Calculated properties

HSE06 ΔSCF gives a Si atom (bonded to 1 O at 1.65 Å and 3 N at 1.72 to 1.76 Å; 3.0 Å from the defect's centre; 1.8 Å into the amorphous Si3N4 from the interface) at an N dangling bond (backed by two Si) with Se in place of the N (charge 0; 4.2 Å into the amorphous Si3N4 from the interface) in a stack of SiO$_{2}$/Si$_{3}$N$_{4}$ interface (remark: atoms' shifts narrowly missed their lab check; one small model of the interface; the frozen core made Si's shifts 12% too large in test molecules) a Si 2p CLS vs. the same atom with the defect absent of 0.02 eV.